Computed values

According to PBE+D3(BJ), HfSSe (P3m1) (+1.5% shear strain between [1-100] and [11-20]) has an E(ε) − E(0) of 0.860 meV per atom and a shear stress τ of 0.802 GPa. At the LDA level, Sn3Ge3As8 (No. 146) (-1% uniaxial strain parallel to [0001]) shows a calculated E_gap of 0.0 eV. According to r2SCAN, Na4TlVO4 (No. 59) has a largest single-site spin moment (m_max) of 1.750 μB. According to r2SCAN+rVV10, Sn3PtTe8 (No. 12) has a volume per atom of 29 A^3/atom. According to PET-OMat-S (machine-learned potential), BaPd2 (No. 227) (with the lattice vectors of CaPd2) has a compression modulus of 146 GPa. According to PBE+D3(BJ), HfMoS3Te (No. 156) has a density ρ of 6.765 g/cm^3, an average nearest-neighbor distance of 2.534 Å, a lattice parameter a of 3.328 Å, a c of 12.75 Å and a mean distance d_avg of the 3 nearest atoms from the Hf site of 2.473 Å. At the PBEsol level, Mn2PCl (No. 166) (remark: not the ground state) shows a net magnetic moment μ of 1.4 μB per atom. At the HSE06 level, brezinaite (Cr3S4) (No. 12) (remark: not the ground state) shows a net magnetic moment μ of 1.4 μB per atom.